{"compound": "two-step thermal ALD cycle for Ru on Ru(10-15) (Ru(cymene)(chd) followed by N2H4)", "system": "doses: 10 Pa for 2 s then 100 Pa for 10 s, with 5 s purges, chd: 1,3-cyclohexadiene, cymene: p-cymene", "method": "a mean-field microkinetic model on rev-vdW-DF2 (worse than guessing on published processes)", "remark": "this model missed its lab check; every site acts as a step edge in the model; the precursor already loosens a ligand as it lands; the model has no sink for the precursor's carbon, so any that stays limits growth; no sign that the precursor is stable; rests on which adsorbates are assumed to crowd each other; the precursor may go on decomposing, so the real window may end far lower; the film may be impure; by-products leave only because the model's crowding weakens their binding; near this end, growth that counts as self-limited may still rise with the dose", "upper temperature limit of the ALD window (scanned from 50 to 400 °C) [°C]": 400}
{"compound": "Ir thermal ALD on Ir(111) with Ir(CH2CHCH2)(CO)3 as the precursor and O2 as the co-reactant", "system": "doses: 10 Pa for 2 s then 100 Pa for 10 s, with 5 s purges", "method": "a mean-field microkinetic model on rev-vdW-DF2 (worse than guessing on published processes)", "remark": "this model missed its lab check; the model has no sink for the precursor's carbon, so any that stays limits growth; no sign that the precursor is stable; the precursor may go on decomposing, so the real window may end far lower; the film may be impure; by-products leave only because the model's crowding weakens their binding; near this end, growth that counts as self-limited may still rise with the dose", "upper temperature limit of the ALD window (scanned from 50 to 400 °C) [°C]": 250}
{"compound": "Ni(111) substrate under thermal ALD of Ni (Ni(dmap)2 dose, then NH3)", "system": "doses: 10 Pa for 2 s then 100 Pa for 10 s, with 5 s purges, dmap: 1-dimethylamino-2-propoxide", "method": "a mean-field microkinetic model on optB88-vdW//rev-vdW-DF2 (worse than guessing on published processes)", "remark": "this model missed its lab check; the model has no sink for the precursor's carbon, so any that stays limits growth; no sign that the precursor is stable; saturation is unsure, as dense layers rebuild the surface", "upper temperature limit of the ALD window (scanned from 50 to 400 °C) [°C]": 300}
{"compound": "thermal ALD of Rh on Rh(211) using sequential pulses of CpRh(cod), O3 and H2", "system": "doses: 10 Pa for 2 s then 100 Pa for 10 s then 100 Pa for 10 s, with 5 s purges, cod: 1,5-cyclooctadiene", "method": "a mean-field microkinetic model on rev-vdW-DF2 (worse than guessing on published processes)", "remark": "this model missed its lab check; every site acts as a step edge in the model; the precursor already loosens a ligand as it lands; the model has no sink for the precursor's carbon, so any that stays limits growth; no sign that the precursor is stable; saturation is unsure, as dense layers rebuild the surface; the precursor may go on decomposing, so the real window may end far lower; the film may be impure", "upper temperature limit of the ALD window (scanned from 50 to 400 °C) [°C]": 400}